With LDA, we obtain for PtCoNi2Si4 (platinum cobalt nickel silicide) [Pm] (using the PtPdNi2Si4 cell parameters) a density of states within about 0.2 eV of the Fermi energy of 0.315 states/eV per atom.
Calculations on GaSb2P3 [I-4m2] with GGA-PBEsol yield a density of states within about 0.2 eV of the Fermi energy of 0.259 states/eV per atom.
With TPSS, we obtain for A15 Mo3Pt [Pm-3n] a density of states within about 0.2 eV of the Fermi energy of 0.985 states/eV per atom.
With GGA-PBEsol, we obtain for Y2PtZn intermetallic [P4/mmm] (+1% biaxial strain in (001), no Poisson relaxation) a density of states within about 0.2 eV of the Fermi energy of 0.601 states/eV per atom, an average Fermi velocity of 4.695 10⁵ m/s, an E_strained − E_unstrained of 2.700 meV/atom and a mean in-plane normal stress in the tension-positive convention of 2.083 GPa.
Calculations on Bi2CSe [Cm] with AM05 yield a density of states within about 0.2 eV of the Fermi energy of 0.116 states/eV per atom.
Calculations on ReMoO6 [P4/mmm] with GGA-PBEsol yield a density of states within about 0.2 eV of the Fermi energy of 0.152 states/eV per atom.
Calculations on fluorite HfH2 [Fm-3m] with LDA yield a density of states within about 0.2 eV of the Fermi energy of 0.399 states/eV per atom and an average Fermi velocity of 2.881 10⁵ m/s.
Calculations on V2CN [R-3m] with RPBE yield a density of states within about 0.2 eV of the Fermi energy of 0.559 states/eV per atom and an average Fermi velocity of 3.667 10⁵ m/s.
Calculations on Nb3Mo3Al2 intermetallic [R32] (+2% (0001) biaxial strain) with revPBE yield a density of states within about 0.2 eV of the Fermi energy of 0.966 states/eV per atom, an E_strained − E_unstrained of 10.60 meV/atom and a mean in-plane normal stress in the tension-positive convention of 5.124 GPa.
With GGA-PBE, we obtain for Sr2RuNbO6 [I4/m] (+1.6% biaxial strain in the (001) plane, other dimensions held) a density of states within about 0.2 eV of the Fermi energy of 0.323 states/eV per atom, a spin polarisation near the Fermi level of -83.11 % and a largest atomic spin magnetic moment of 0.798 Bohr magnetons.
Calculations on hexagonal ZrRuP with r²SCAN yield a density of states within about 0.2 eV of the Fermi energy of 0.597 states/eV per atom.
Calculations on WTiO4 (tungsten titanium oxide) [Cmmm] (+1% (010) biaxial strain) with r²SCAN yield a density of states within about 0.2 eV of the Fermi energy of 0.646 states/eV per atom.
With GGA-PBE, we obtain for ZrTi2N2O [I4mm] (+1.5% biaxial strain in the (100) plane, other dimensions held) a density of states within about 0.2 eV of the Fermi energy of 0.527 states/eV per atom.
Calculations on TiW2 [Cmmm] with GGA-PBE yield a density of states within about 0.2 eV of the Fermi energy of 0.983 states/eV per atom.
With GGA-PBE, we obtain for MnCoNi4Al4 intermetallic [P4mm] (+2% (001) biaxial strain) a density of states within about 0.2 eV of the Fermi energy of 0.532 states/eV per atom, a spin polarisation near the Fermi level of -2.81 %, a largest atomic spin magnetic moment of 3.274 Bohr magnetons, an E_strained − E_unstrained of 5.337 meV/atom and a mean in-plane normal stress in the tension-positive convention of 3.253 GPa.
Calculations on AlMoCo6 intermetallic [P-6m2] (-0.8% (11-20) biaxial strain) with GGA-PBE yield a density of states within about 0.2 eV of the Fermi energy of 1.160 states/eV per atom, a spin polarisation near the Fermi level of -57.71 %, a largest atomic spin magnetic moment of 1.053 Bohr magnetons, an E_strained − E_unstrained of 1.839 meV/atom and a mean in-plane normal stress in the tension-positive convention of -2.837 GPa.
Calculations on CoNiGeSi [P21/m] (using the PtNiGeSi cell parameters) with r²SCAN yield a density of states within about 0.2 eV of the Fermi energy of 0.337 states/eV per atom.
With optB86b-vdW, we obtain for Nb2Se5 (niobium selenide) [I4/mmm] a density of states within about 0.2 eV of the Fermi energy of 0.539 states/eV per atom.
With revTPSS, we obtain for PbSi7 (lead silicide) [Pm] (using the GeSi7 cell parameters) a density of states within about 0.2 eV of the Fermi energy of 0.092 states/eV per atom.
With GGA-PBEsol, we obtain for Fe2CoNi intermetallic [Pmmm] (+3% biaxial strain in (100), no Poisson relaxation) a density of states within about 0.2 eV of the Fermi energy of 1.018 states/eV per atom, an average Fermi velocity of 2.912 10⁵ m/s, a spin polarisation near the Fermi level of -63.78 %, a largest atomic spin magnetic moment of 2.601 Bohr magnetons, an E_strained − E_unstrained of 26.41 meV/atom and a mean in-plane normal stress in the tension-positive convention of 12.29 GPa.
With GGA-PBEsol, we obtain for ScTaPb2Ge2 (scandium tantalum lead germanide) [C2] (+4.5% (100) biaxial strain) a density of states within about 0.2 eV of the Fermi energy of 0.491 states/eV per atom.
Calculations on SbGaNAs [P3m1] with r²SCAN yield a density of states within about 0.2 eV of the Fermi energy of 0.295 states/eV per atom.
With rSCAN, we obtain for TiWRu2 intermetallic [P4/mmm] (-4.5% (001) biaxial strain) a density of states within about 0.2 eV of the Fermi energy of 0.627 states/eV per atom and an average Fermi velocity of 5.555 10⁵ m/s.
With TPSS, we obtain for ordered In0.5Ga0.5N [P4/mmm] (at 5 gigapascals) (remark: doubtful) a density of states within about 0.2 eV of the Fermi energy of 0.087 states/eV per atom.
With r²SCAN, we obtain for IrAl2 [Fm-3m] a density of states within about 0.2 eV of the Fermi energy of 0.398 states/eV per atom and an average Fermi velocity of 8.897 10⁵ m/s.
With LDA, we obtain for TiNbCSi [R3m] a density of states within about 0.2 eV of the Fermi energy of 0.595 states/eV per atom and an average Fermi velocity of 4.053 10⁵ m/s.
Calculations on CaPbNb2O6 [Amm2] with LDA yield a density of states within about 0.2 eV of the Fermi energy of 0.321 states/eV per atom.
With rSCAN, we obtain for Ti6BSi2 [P-62m] a density of states within about 0.2 eV of the Fermi energy of 0.585 states/eV per atom.
With GGA-PBE, we obtain for CoNi3Ag2Sn2 intermetallic [Pm] a density of states within about 0.2 eV of the Fermi energy of 0.793 states/eV per atom, a spin polarisation near the Fermi level of -35.85 % and a largest atomic spin magnetic moment of 1.383 Bohr magnetons.
With r²SCAN, we obtain for ordered TaW0.5Mo1.5 [Amm2] (+6.75% shear deformation between [001] and [100]) a density of states within about 0.2 eV of the Fermi energy of 0.491 states/eV per atom, an E_strained − E_unstrained of 27.38 meV/atom and a shear stress component of 7.745 GPa.
With GGA-PBEsol, we obtain for Na3SbAs2Cl2 [Fmm2] (at 3 gigapascals) (remark: doubtful) a density of states within about 0.2 eV of the Fermi energy of 0.358 states/eV per atom.
With GGA-PBE, we obtain for Sr2TiMoO6 [I4/m] (-4.5% uniaxial strain along [100]) a density of states within about 0.2 eV of the Fermi energy of 0.341 states/eV per atom, an E_strained − E_unstrained of 19.00 meV/atom, a uniaxial stress (tension positive) of -10.63 GPa and a spin polarisation near the Fermi level of 6.97 %.